- wurtzite GaN with 8.33% Be and 8.33% Ge on the cation sublattice, zero stress, single Ga40Be4Ge4N48 SQS, lowest-energy unconstrained switching path found, 48 f.u. reversed: DFT (LDA) (remark: not checked against measurements) barrier height for polarization switching 111.7 meV per formula unit
- monoclinic HfO2 (P21/c), Sr on Hf's site next to interstitial Cu, charge +2, spin 1/2, about C1 symmetry, nucleus: Sr with 7 O at 2.28 to 2.53 Å, part of the defect, 2.37 Å from the atom with the most spin: PBEsol on HSE06 geometries (remark: the isotropic part lacks core polarization) isotropic ⁸⁷Sr hyperfine coupling constant -13.6 MHz, dipolar hyperfine coupling constant T of ⁸⁷Sr (A∥ = a_iso + 2T) -5.99 MHz
- a-Ga-Zn-O (cation ratio Ga:Zn = 1:2), O atom (neighbours Ga at 1.89 Å (which has 4 O), Zn at 1.99 Å (4 O), Zn at 2.00 Å (4 O), Zn at 2.05 Å (4 O); 3.89 Å from the defect) at an O vacancy holding one H (charge +1; as H on metal; the missing O was bonded to 1 Ga and 3 Zn; nearest metals Ga at 1.8 Å, Zn at 2.3 Å, Zn at 2.4 Å, Zn at 2.5 Å and Zn at 3.6 Å): HSE06 ΔSCF on r²SCAN geometries (remark: not checked against measurements; a learned potential made the glass; without the cell's charged background, about 0.2 eV higher per unit of positive charge) O 1s chemical shift in binding energy, referenced to the average of all O sites in the defect-free film -0.10 eV
- Si3N4 on the polar faces of GaN, N vacancy (charge +1; 3.3 Å into the GaN from the interface at the N face (000-1) of GaN; nearest its centre are Ga at 1.9 Å, Ga at 1.9 Å and Ga at 2.0 Å) in a stack: PBEsol on HSE06 geometries (remark: atoms' shifts narrowly missed their lab check; one small model of the interface) initial-state ΔBE(Ga 2p) due to the defect (avg. of 2 atoms, 1.9 Å from defect center) 0.74 eV, initial-state contribution to the defect-induced Ga 2p binding-energy shift of an atom 2.0 Å from the defect's center 0.78 eV, initial-state contribution to the defect-induced Ga 2p binding-energy shift of an atom 2.5 Å from the defect's center 1.03 eV, initial-state contribution to the defect-induced N 1s binding-energy shift of an atom 3.0 Å from the defect's center 0.81 eV, defect-induced N 1s BE shift without final-state effects (mean of 2 atoms 3.1 Å from the defect center, lower signed value of the 2 site types there) 0.41 eV, defect-induced initial-state N 1s binding-energy shift averaged over 2 atoms 3.1 Å from the defect center (higher-valued of 2 site types at that distance) 0.46 eV
- BN (boron nitride) (F-43m), complex formed by nitrogen-site oxygen and nitrogen-site sulfur (O_N–S_N), charge +1, spin 1/2, about Cs symmetry, nucleus: N with 4 B at 1.55 to 1.57 Å, 3.68 Å from the atom with the most spin, mean of 2 alike: PBEsol on HSE06 geometries (remark: this charge is never the stable one) ¹⁴N Fermi contact hyperfine constant 11.3 MHz, nitrogen-14 anisotropic hyperfine parameter (A∥ − a)/2 0.32 MHz, ¹⁴N NQCC -0.14 MHz, Voronoi spin population of the atom 0.008 electrons
- a-InGaZnO (In:Ga:Zn = 1:4:1), Ga atom (bonded to 4 O; 3.71 Å from the defect) at interstitial H (charge -1; as H on metal; nearest metals Ga at 1.7 Å, Zn at 1.8 Å, Ga at 2.8 Å, Ga at 3.0 Å and Ga at 3.1 Å): HSE06 on r²SCAN geometries (remark: such values missed their lab check; a learned potential made the glass; usually not the lowest form at this charge) ⁷¹Ga C_Q 13.2 MHz
- bare Ir(111), F atom (in F5W; bonded to W; F-W 1.89 Å) of the adsorbed product of the step WF6 → WF5* + F*, coverage 0.98 per nm²: r²SCAN on r²SCAN+rVV10 geometries (remark: the product may have lower forms) ground-state Bader charge of F -0.58 e
- AlGa7As8 (F-43m), ruthenium interstitial defect (Ru_i), ordered phase of the alloy: DD-RSH-CAM (remark: a lower state may be missing; this method missed its lab check on levels) full width at half maximum of the emission band at room temperature for electron capture at charge +1 0.22 eV
- Co (Fm-3m), free-standing 4 nm thick (111) film, 20 atomic layers: DFT-PBEsol (remark: this method missed its lab check on elements' work functions) WF 5.18 eV
- free-standing (010) slab of polar orthorhombic (Pca21) ZrO2 with 6 cation layers, polar axis c, 2 by 1 supercell, bare, Ge_Zr doping at 1 per 54 Å² cell, dopants in the subsurface cation layer: LDA on r²SCAN+rVV10 geometries (remark: the same calculation in r2SCAN+rVV10 missed its lab check) Ge segregation energy relative to the film centre, negative when favourable -0.383 eV per Ge
- Ga2O3 (amorphous), Ga atom (bonded to 4 O and 1 H; to 4 O without the defect; 1.83 Å from the defect) at interstitial H (charge -1; as H on metal; nearest metals Ga at 1.6 Å, Ga at 1.8 Å, Ga at 3.3 Å, Ga at 3.3 Å and Ga at 3.4 Å): LAK on r²SCAN geometries (remark: such values missed their lab check; a learned potential made the glass; usually not the lowest form at this charge) ⁷¹Ga C_Q -18.3 MHz
- the gas-phase ligand exchange InCl3 + BBr3 → InBrCl2 + BBr2Cl: transition-state theory with Eckart tunneling on PW6B95-D3(BJ)//ωB97X-D3(BJ) (remark: not checked against measurements; overstated, as the saddle lies below the reactants) decadic logarithm of the reaction rate constant in cm³ per molecule per second at 100 °C in the high-pressure limit -12.2, decadic logarithm of the reaction rate constant in cm³ per molecule per second at 200 °C in the high-pressure limit -12.8, decadic logarithm of the reaction rate constant in cm³ per molecule per second at 300 °C in the high-pressure limit -13.2, decadic logarithm of the reaction rate constant in cm³ per molecule per second at 400 °C in the high-pressure limit -13.4
- diamond (carbon), complex formed by a substitutional aluminum impurity and a substitutional nitrogen impurity (Al_C–N_C), lowest-energy structure taken separately for each charge: DD-r²SCAN acceptor ionization energy (0/1−) 4.76 eV, pressure coefficient of the energy separation from the VBM up to the (0/-1) level 13 meV/GPa, rate of change with pressure of EC − ET for the (0/-1) level -8 meV/GPa
- Cu at the W Σ3 (112) symmetric tilt GB with [1-10] tilt axis (bcc), substitutional at the most open W site, one solute per 0.74 nm²: DFT-r2SCAN (remark: this method missed its lab check) segregation energy ΔE_seg from a bulk W substitutional site (negative if bound) 0.10 eV
- a-In-Zn-O (cation ratio In:Zn = 1:3), O atom (bonded to 1 In and 3 Zn; 3.57 Å from the defect) at interstitial H (charge -1; as a hydroxyl; nearest metals Zn at 2.4 Å, Zn at 2.9 Å, In at 2.9 Å, Zn at 2.9 Å and In at 3.0 Å): DFT-r2SCAN (remark: such values missed their lab check; a learned potential made the glass; it may ionize in a larger cell; metals trap two of the electrons, and in HSE06 such forms are almost never as stable as charge +1; includes a lasting rearrangement of the glass) ¹⁷O quadrupole coupling C_Q (eQV_zz/h) -1.70 MHz, asymmetry parameter η of the electric field gradient tensor 0.65
- amorphous In-Zn oxide (In:Zn = 1:2), O atom (neighbours Zn at 1.98 Å (which has 4 O), Zn at 2.05 Å (4 O), Zn at 2.09 Å (5 O), In at 2.33 Å (5 O)), defect-free, quenched sample 5: LAK ΔSCF on r²SCAN geometries (remark: not checked against measurements; a learned potential made the glass) O 1s chemical shift in binding energy, referenced to the average of all O sites in the defect-free film -0.37 eV
- OH on Te's site in free-standing monolayer GaTe: dielectric-dependent range-separated hybrid r²SCAN (remark: such values missed their lab check) (1+/0) defect level above the top of the valence band 1.33 eV, donor ionization energy (1+/0) 1.51 eV, vacuum-referenced (+1/0) charge transition level -4.76 eV, acceptor ionization energy (0/1−) 1.75 eV, (0/1−) defect level below the bottom of the conduction band 1.08 eV, vacuum-referenced (0/-1) charge transition level -4.34 eV
- an α-In2Se3-type monolayer of AlInS2Se (S-Al-Se-In-S from the bottom), the polar form is the one with its fourfold metal below, in a form with sixfold metals and the middle anion centred (AbCaB), on its own relaxed lattice: r²SCAN+rVV10 (remark: not checked against measurements) energy relative to the polar phase 89.61 meV per 5-atom cell
- a-InGaZnO (In:Ga:Zn = 10:1:1), In atom (bonded to 6 O at 2.08 to 2.46 Å), no defects, quench #7: HSE06 on r²SCAN geometries (remark: such values missed their lab check, which had only other elements; a learned potential made the glass) QCC C_Q for In-115 -246 MHz
- gas-phase dissociative electron attachment e⁻ + LaCl2(OtBu) → LaCl(OtBu) + Cl⁻: PBE0-D3(BJ)//ωB97X-D3(BJ) (remark: not checked against measurements) thermodynamic threshold energy at 0 K 1.69 eV
- second transition state of H3PO4-aided water attack on the silicon nitride model cluster SiF3-NHSiF3 in aqueous solution (Si–N cleavage pathway), 3 further explicit waters, etchant at 1 mol/L, associative path; at this point: Si-O forms and H transfer: ωB97M-V/SMD//B3LYP-D4 Si–N(leaving group) Wiberg bond index 0.69, IAO atomic charge at the Si centre 1.98 e, leaving N atom charge (IAO) -1.21 e, bond order (Wiberg) of the nascent Si–O bond 0.09
- ZrC (zirconium carbide) (Fm-3m), B bound to the C vacancy, 6 Zr around B, vacancy creation plus B insertion, α-boron and elemental C reservoirs: r²SCAN+rVV10 on rescaled r²SCAN geometries (remark: not checked against measurements) solution energy without ZPE correction 1.29 eV
- reaction Rh(Cp)* → Rh(cyclo[CCHCHCHCH])* + H* on Al/Rh-terminated RhAl(110) precovered with 3.0 Cl per nm², in-plane cell area 1.01 nm²: optB88-vdW//rev-vdW-DF2 (remark: the same calculation in rev-vdW-DF2 missed its lab check on clean surfaces' barriers; it binds differently on the clean surface) ΔΔE_TS (covered − clean, each vs. gas phase) 0.07 eV
- pristine RuAl(110), ordered monolayer of the thiol C6H6S (R-SH → RS* + ½ H2, R = phenyl): BEEF-vdW on rev-vdW-DF2 geometries (remark: not checked against measurements; r2SCAN+rVV10's magnetism here may be an artefact; a small difference, which magnifies errors; at one density or more, a ring has leant over, and binds through its carbons) differential reaction energy per molecule from 3.19 to 3.99 molecules/nm² (negative = favorable) -0.3 eV